Simulation summary

| formula | symmetry | theory | shear modulus G [GPa] | modulus of elasticity [GPa] | Poisson's ratio | density [g/cm^3] | modulus of hydrostatic compression [GPa] | A^U |
|---|---|---|---|---|---|---|---|---|
| Y4Pd3Ag | Pmm2 | DFT (r2SCAN) | 25.9 | 70.5 | 0.36 | 7.10 | 82.1 | 0.32 |
| PdAg2Sn4 | C2/m | DFT (r2SCAN) | 24.8 | 66.9 | 0.35 | 8.42 | 71.7 | 0.58 |